Calculated properties

When a free-standing (111) film of 6 cation layers cut from polar orthorhombic (Pca21) ZrO2 (polar axis c, with 1 × (OH⁻ added on the positive face and H⁺ added on the negative face), doped with 1 Ti for Zr per 46 Å² cell, dopants in the outermost cation layer at the polarization's positive face) is calculated with r²SCAN+rVV10 (remark: not checked against measurements; sensitive to the arrangement of H; the k-mesh can miss a band edge), the ionisation potential at the positive polar surface is 6.67 eV, the ionisation energy I of the surface with negative bound charge is 6.13 eV, the electron affinity (EA) on the face with positive polarisation charge is 3.25 eV, the P− surface electron affinity is 2.71 eV and the theoretical energy band gap (counting any surface states) is 3.42 eV.
We ran one-shot HSE06 on r²SCAN+rVV10 orbitals and geometries on a free-standing (111) film of 6 cation layers cut from polar orthorhombic (Pca21) HfO2 (polar axis c, 1×2 cell, with 2 × (OH⁻ added on the positive face and H⁺ added on the negative face), doped with 2 La for Hf and 1 O vacancy per 90 Å² cell, dopants in the middle layers) (remark: not checked against measurements; sensitive to the arrangement of H; the k-mesh can miss a band edge) and found that its ionisation potential at the positive polar surface is 6.44 eV, its ionisation energy I of the surface with negative bound charge is 7.05 eV, its electron affinity (EA) on the face with positive polarisation charge is 1.43 eV, its P− surface electron affinity is 2.03 eV and its theoretical energy band gap (counting any surface states) is 5.02 eV.
We ran r²SCAN+rVV10 on a free-standing (001) film of 6 cation layers cut from monoclinic (P21/c) ZrO2 (2×1 cell, bare, doped with 2 N for O and 1 O vacancy per 54 Å² cell, dopants in the second cation layer) (remark: not checked against measurements; includes a move of the O vacancy to the surface; the k-mesh can miss a band edge) and found that its ionization energy of the surface near the dopants is 6.52 eV, its IE (face away from the dopants) is 7.77 eV, its electron affinity (EA) at the face closest to the dopants is 2.69 eV, its electron affinity (EA) at the face farther from the dopants is 3.94 eV and its theoretical energy band gap (counting any surface states) is 3.83 eV.
We ran one-shot HSE06 on r²SCAN+rVV10 orbitals and geometries on an M-phase (P21/c) ZrO2 (-111) film with 6 layers of metal ions and vacuum on both sides (bare, doped with 1 La for Zr and 1 F for O per 44 Å² cell, dopants in the outermost cation layer) (remark: not checked against measurements; the k-mesh can miss a band edge) and found that its ionization energy of the surface near the dopants is 6.82 eV, its IE (face away from the dopants) is 7.59 eV, its electron affinity (EA) at the face closest to the dopants is 1.75 eV, its electron affinity (EA) at the face farther from the dopants is 2.53 eV and its theoretical energy band gap (counting any surface states) is 5.07 eV.
We ran HSE06 on r²SCAN+rVV10 geometries on an isolated slab with 6 metal-atom layers built from bulk ferroelectric Pca21 Hf0.5Zr0.5O2 in the (001) orientation (polar axis c, Hf and Zr in alternate planes, with 4 H2O taken up on each face per 26 Å² cell, faces named by its polarization as cut) (remark: not checked against measurements; the film left that phase as it relaxed, and what it became depends on the search; some molecules are loosely bound and turn easily; sensitive to the arrangement of H; the k-mesh can miss a band edge) and found that its ionisation energy I of the surface with negative bound charge is 7.50 eV and its P− surface electron affinity is 2.61 eV.
When an unsupported 8-cation-layer HfO2 (100) slab cleaved from the tetragonal P42/nmc phase (indexed on a 3.6 × 3.6 × 5.2 Å cell, with 1 × (O replaced by 2 F) on each face per 37 Å² cell) is calculated with HSE06 on r²SCAN+rVV10 geometries (remark: not checked against measurements; it may have no barrier to the lower form; only metastable; the k-mesh can miss a band edge), the ionisation potential averaged over the two faces is 9.05 eV and the mean of the top- and bottom-surface EAs is 3.06 eV.
When a free-standing (111) film of 6 cation layers cut from polar orthorhombic (Pca21) Hf0.5Zr0.5O2 (polar axis c, Hf and Zr in alternate planes, 1×2 cell, with 2 × (OH⁻ added on the positive face and H⁺ added on the negative face), doped with 2 La for Hf and 1 O vacancy per 91 Å² cell, dopants in the outermost cation layer at the polarization's negative face) is calculated with r²SCAN+rVV10 (remark: not checked against measurements; includes a lasting rearrangement of the host; sensitive to the arrangement of H; the k-mesh can miss a band edge), the ionisation potential at the positive polar surface is 6.58 eV, the ionisation energy I of the surface with negative bound charge is 5.39 eV, the electron affinity (EA) on the face with positive polarisation charge is 2.56 eV, the P− surface electron affinity is 1.36 eV and the theoretical energy band gap (counting any surface states) is 4.02 eV.
We ran one-shot HSE06 on r²SCAN+rVV10 orbitals and geometries on an M-phase (P21/c) HfO2 (-111) film with 6 layers of metal ions and vacuum on both sides (bare, doped with 2 In for Hf and 1 O vacancy per 44 Å² cell, dopants in the second cation layer) (remark: not checked against measurements; includes a move of the O vacancy to the surface; the k-mesh can miss a band edge) and found that its ionization energy of the surface near the dopants is 6.78 eV and its electron affinity (EA) at the face closest to the dopants is 2.40 eV.
When a substrate-free cubic CeO2 film (Fm-3m fluorite phase, (100) orientation, 6 cation layers) (in-plane lattice relaxed, with areas as cut, bare) is calculated with r²SCAN+rVV10 (remark: not checked against measurements; the k-mesh can miss a band edge), the ionisation potential averaged over the two faces is 7.46 eV, the mean of the top- and bottom-surface EAs is 5.57 eV and the theoretical energy band gap (counting any surface states) is 1.89 eV.
We ran r²SCAN+rVV10 on a free-standing (100) film of 6 cation layers cut from polar orthorhombic (Pca21) HfO2 (polar axis c, 1×2 cell, bare, doped with 2 Dy for Hf and 1 O vacancy per 51 Å² cell, dopants in the outermost cation layer) (remark: not checked against measurements; the doped film is only metastable; the k-mesh can miss a band edge; 4f levels left out) and found that its ionization energy of the surface near the dopants is 6.62 eV, its IE (face away from the dopants) is 7.67 eV, its electron affinity (EA) at the face closest to the dopants is 2.87 eV, its electron affinity (EA) at the face farther from the dopants is 3.93 eV and its theoretical energy band gap (counting any surface states) is 3.74 eV.